DFT results

Q: What does DFT-r2SCAN give for rock salt AlN with Y on 8.33% of the cation sites (stress-free, one quasi-random Al44Y4N48 cell) (remark: the same calculation in r2SCAN+rVV10 missed its lab check)?
A: The energy difference from the wurtzite phase, E − E_wurtzite is 409.0 meV per formula unit.

Task: estimate the HSE06 on r²SCAN+rVV10 geometries result for layered hexagonal (held flat) AlN with Zn on 33.3% of the cation sites and Ta on 16.7% of the cation sites (stress-free, one quasi-random Al24Zn16Ta8N48 cell) (remark: not checked against measurements).
Answer: energy difference from the wurtzite phase, E − E_wurtzite 121.2 meV per formula unit

Task: estimate the r²SCAN+rVV10 result for layered hexagonal (held flat) GaN with Zn on 33.3% of the cation sites and Nb on 16.7% of the cation sites (stress-free, one quasi-random Ga24Zn16Nb8N48 cell) (remark: not checked against measurements).
Answer: energy difference from the wurtzite phase, E − E_wurtzite 211.2 meV per formula unit

Q: What does DFT (LDA) give for NaCl-type AlN with B substituting 8.33% of the cations (fully relaxed, single Al44B4N48 SQS) (remark: the same calculation in r2SCAN+rVV10 missed its lab check)?
A: The energy difference from the wurtzite phase, E − E_wurtzite is 304.3 meV per formula unit.

Q: What does DFT-r2SCAN give for In-substituted Al0.83Sc0.17N in the layered hexagonal phase, kept flat, with In at 4.17% cation-site occupancy (fully relaxed, single Al38Sc8In2N48 SQS) (remark: not checked against measurements)?
A: The energy difference from the wurtzite phase, E − E_wurtzite is 186.3 meV per formula unit.

Task: estimate the DFT-PBEsol result for Zn-Zr co-doped h-BN-like AlN (12.5% Zn, 12.5% Zr of cation sites), constrained to be planar (fully relaxed, single Al36Zn6Zr6N48 SQS) (remark: not checked against measurements).
Answer: energy difference from the wurtzite phase, E − E_wurtzite 135.8 meV per formula unit

Task: estimate the DFT-r2SCAN result for NaCl-type Al0.67Sc0.33N with Si on 12.5% of cation sites, compensated by 4.17% cation-site vacancies (fully relaxed, single Al24Sc16Si6N48 SQS) (remark: the same calculation in r2SCAN+rVV10 missed its lab check).
Answer: energy difference from the wurtzite phase, E − E_wurtzite 204.3 meV per formula unit

Task: estimate the DFT-PBEsol result for sphalerite-type Al0.75Sc0.25N with 12.5% Zn occupancy of the cation sites and a compensating vacancy fraction of 4.17% on the N sites (fully relaxed, single Al30Sc12Zn6N46 SQS) (remark: not checked against measurements).
Answer: energy difference from the wurtzite phase, E − E_wurtzite 64.1 meV per formula unit

Q: What does DFT-r2SCAN give for scandium-doped zinc blende GaN, 16.7 at.% on the cation sublattice (fully relaxed, single Ga40Sc8N48 SQS) (remark: not checked against measurements)?
A: The energy difference from the wurtzite phase, E − E_wurtzite is 18.1 meV per formula unit.

Task: estimate the HSE06 on r²SCAN+rVV10 geometries result for sphalerite-type AlN with 18.8% Ca occupancy of the cation sites and a compensating vacancy fraction of 6.25% on the N sites (fully relaxed, single Al39Ca9N45 SQS) (remark: not checked against measurements).
Answer: energy difference from the wurtzite phase, E − E_wurtzite 149.1 meV per formula unit

Q: What does DFT-r2SCAN give for layered hexagonal (held flat) AlN with La on 16.7% of the cation sites (stress-free, one quasi-random Al40La8N48 cell) (remark: not checked against measurements)?
A: The energy difference from the wurtzite phase, E − E_wurtzite is 336.9 meV per formula unit.

Q: What does DFT-r2SCAN give for Mg-V codoped zincblende AlN with 33.3% and 16.7% of the cations replaced, respectively (fully relaxed, single Al24Mg16V8N48 SQS) (remark: not checked against measurements)?
A: The energy difference from the wurtzite phase, E − E_wurtzite is 45.3 meV per formula unit.

Task: estimate the DFT-r2SCAN result for NaCl-type Ga0.75Sc0.25N with Lu substituting 12.5% of the cations (fully relaxed, single Ga30Sc12Lu6N48 SQS) (remark: the same calculation in r2SCAN+rVV10 missed its lab check).
Answer: energy difference from the wurtzite phase, E − E_wurtzite 388.3 meV per formula unit

Q: What does DFT-r2SCAN give for Gd-substituted Al0.83Sc0.17N in the layered hexagonal phase, kept flat, with Gd at 8.33% cation-site occupancy (fully relaxed, single Al36Sc8Gd4N48 SQS) (remark: not checked against measurements)?
A: The energy difference from the wurtzite phase, E − E_wurtzite is 180.2 meV per formula unit.

Q: What does DFT-r2SCAN give for erbium-doped zinc blende GaN, 41.7 at.% on the cation sublattice (fully relaxed, single Ga28Er20N48 SQS) (remark: not checked against measurements)?
A: The energy difference from the wurtzite phase, E − E_wurtzite is 77.6 meV per formula unit.

Task: estimate the DFT-r2SCAN result for In-substituted GaN in the layered hexagonal phase, kept flat, with In at 16.7% cation-site occupancy (fully relaxed, single Ga40In8N48 SQS) (remark: not checked against measurements).
Answer: energy difference from the wurtzite phase, E − E_wurtzite 462.9 meV per formula unit

Task: estimate the r²SCAN+rVV10 result for NaCl-type ZnO with Be substituting 25% of the cations (fully relaxed, single Zn36Be12O48 SQS) (remark: this method missed its lab check).
Answer: energy difference from the wurtzite phase, E − E_wurtzite 326.0 meV per formula unit

Q: What does HSE06 on r²SCAN+rVV10 geometries give for Mg-Ti codoped zincblende AlN with 8.33% and 8.33% of the cations replaced, respectively (fully relaxed, single Al40Mg4Ti4N48 SQS) (remark: not checked against measurements)?
A: The energy difference from the wurtzite phase, E − E_wurtzite is 46.9 meV per formula unit.

Q: What does DFT-r2SCAN give for sphalerite-type GaN with 6.25% Mg occupancy of the cation sites and a compensating vacancy fraction of 2.08% on the N sites (fully relaxed, single Ga45Mg3N47 SQS) (remark: not checked against measurements)?
A: The energy difference from the wurtzite phase, E − E_wurtzite is 15.3 meV per formula unit.

Q: What does r²SCAN+rVV10 give for Sr-Sn codoped zincblende AlN with 4.17% and 4.17% of the cations replaced, respectively (fully relaxed, single Al44Sr2Sn2N48 SQS) (remark: not checked against measurements)?
A: The energy difference from the wurtzite phase, E − E_wurtzite is 62.5 meV per formula unit.

Q: What does DFT (LDA) give for Be/O co-doped AlN (8.33% Be on metal sites, 8.33% O on anion sites) constrained to the flat-layered hexagonal geometry (fully relaxed, single Al44Be4N44O4 SQS) (remark: not checked against measurements)?
A: The energy difference from the wurtzite phase, E − E_wurtzite is 182.4 meV per formula unit.

Q: What does DFT-r2SCAN give for (Zn, O)-codoped zb-AlN (Zn on 8.33% of cation sites, O on 8.33% of anion sites) (fully relaxed, single Al44Zn4N44O4 SQS) (remark: not checked against measurements)?
A: The energy difference from the wurtzite phase, E − E_wurtzite is 36.4 meV per formula unit.

Q: What does HSE06 on r²SCAN+rVV10 geometries give for rock salt AlN with Zn on 25% of the cation sites and V on 12.5% of the cation sites (stress-free, one quasi-random Al30Zn12V6N48 cell) (remark: the same calculation in r2SCAN+rVV10 missed its lab check)?
A: The energy difference from the wurtzite phase, E − E_wurtzite is 356.4 meV per formula unit.

Q: What does DFT-r2SCAN give for dysprosium-doped zinc blende GaN, 8.33 at.% on the cation sublattice (fully relaxed, single Ga44Dy4N48 SQS) (remark: not checked against measurements)?
A: The energy difference from the wurtzite phase, E − E_wurtzite is 24.8 meV per formula unit.